rhombohedral LiLa₂FeO₆ [R3̄], under biaxial strain of -1% in the (112̄0) plane | DFT (PBEsol) (remark: not the ground state; doubtful) | CBM effective mass 1.11 m₀
tetragonal CSe₂ [P4₂/mnm] | DFT-LDA (remark: doubtful: it relaxed to a cell whose proportions differ from the given one's by over 8%) | CBM effective mass 0.66 m₀
PbLaPSe [R3m] | mTASK | CBM effective mass 0.65 m₀
cubic KSbN₂ [Fd3̄m] | DFT (PBEsol) | CBM effective mass 0.14 m₀
orthorhombic Ag₂O₃ [Fdd2], under biaxial strain of +2% in the (100) plane | DFT (r2SCAN) | CBM effective mass 0.86 m₀
Pb3Cd2S3Te2 [R3m], -1.5% uniaxial strain along [1-100] | DFT (PBEsol) | CBM effective mass 0.22 m₀
MoO₃-II, [100]–[010] shear strain: +3% | DFT (r2SCAN) (remark: doubtful) | CBM effective mass 1.08 m₀
tetragonal ZnMoO₄ [I4₁/a] | DFT (r2SCAN) | CBM effective mass 1.05 m₀
tetragonal Mg₂CdHgTe₄ [I4̄], under biaxial strain of -1.5% in the (001) plane | TASK | CBM effective mass 0.25 m₀
rhombohedral BaNiF₆ [R3̄m], under biaxial strain of +1.5% in the (0001) plane | r2SCAN-L (remark: doubtful) | CBM effective mass 2.30 m₀
monoclinic Ca₂Sc₂O₅ [C2/m] | DFT-LDA | CBM effective mass 0.85 m₀
tetragonal Pb₂Mg₂SSe₃ [P4mm], pressure: 3 GPa | DFT (r2SCAN) (remark: doubtful) | CBM effective mass 0.30 m₀
monoclinic C₅H₄N₂O₂ [P2₁/m] | HSE06+D3(BJ) | CBM effective mass 2.69 m₀
triclinic C₁₀H₁₅N₃O₈ [P1] | rVV10 (remark: doubtful) | CBM effective mass 4.36 m₀
rhombohedral CS₂ [R3̄m] | OFR2 (remark: doubtful) | CBM effective mass 1.50 m₀
monoclinic CsRbOsO₄ [C2] | TM | CBM effective mass 3.13 m₀
monoclinic LiCdI₃ [C2/m] | r2SCAN+rVV10 | CBM effective mass 0.36 m₀
pyrite PtN₂, under biaxial strain of -1.5% in the (111) plane | DFT (PBEsol) | CBM effective mass 0.74 m₀
alpha-Mg₂C₃, pressure: 3 GPa | DFT (PBEsol) | CBM effective mass 0.45 m₀
MgSc2SnO6 [R3] | hybrid DFT (HSE06) | CBM effective mass 0.52 m₀
hexagonal BaAlBO₃F₂ [P6₃/m], pressure: 8 GPa | DFT (PBEsol) | CBM effective mass 0.46 m₀
monoclinic Sn₂HfCl₈ [C2/m] | vdW-DF2 (remark: doubtful) | CBM effective mass 0.77 m₀
triclinic Ga₂AlB₂As₅ [P1] | DFT (PBEsol) (remark: doubtful: the gap is so narrow that the bands may be inverted) | CBM effective mass 0.33 m₀
monoclinic Tl₂SnF₂Cl₄ [C2/m], (001) plane strained biaxially by +2%, remaining dimensions unchanged | r2SCAN+rVV10 | CBM effective mass 0.86 m₀